Simulation summary

Within HSE06, tetragonal SrAg2S2 (I4/mmm, No. 139) is found to have an a-axis lattice constant of 3.978 Å, a c-axis length of 13.59 Å, a density of 5.672 g cm⁻³, an average nearest-neighbour interatomic distance of 2.795 Å and an average distance between S and its 4 nearest neighbours of 2.686 Å. Within HSE06, orthorhombic BaMgS2 (100) (Pnma, No. 62) (7.1 Å thin film) is found to have a calculated energy gap of 2.59 eV. Substitutional silicon on the germanium site in monoclinic PdGeS3 (C2/m, No. 12) (1/6 substitution) was studied in r2SCAN (remark: doubtful: it includes the strain energy of another functional's geometry), where its substitutional energy equals -0.99 eV. Substitutional antimony on the silicon site in tetragonal ZnIn6SiN8 (P-42m, No. 111) (1/4 substitution) was studied in SOGGA (remark: doubtful: it includes the strain energy of another functional's geometry), where its substitutional energy equals 3.96 eV. Within PBEsol, orthorhombic Ba3AlInO6 (Cmcm, No. 63) is found to have an enthalpy of formation of -2.59 eV/atom. Within LDA, a neutral titanium monovacancy (next to 4 Sb and 8 Ti) in tetragonal Ti5In2Sb (I4/mmm, No. 139) (32-atom host supercell) is found to have a DOS within ~0.4 eV of EF of 1.020 states/eV per atom. rhombohedral Ga3Al2P3Sb2 (11-20) (R3m, No. 160) (6.1 Å thin film) was studied in LDA, where its electron affinity χ equals 5.03 eV. hexagonal Mg4IrPtAl2 (11-20) (P-6m2, No. 187) (4.3 Å thin film) was studied in SG4 (remark: doubtful: it includes the strain energy of another functional's geometry), where its specific surface energy equals 1.39 J/m^2.